K₂PtC₆N₆ (P3̄1m, no. 162) by hybrid DFT (HSE06) -> theoretical largest energy gap near the Fermi level 7.376 eV, theoretical electronic gap between occupied and empty levels 7.376 eV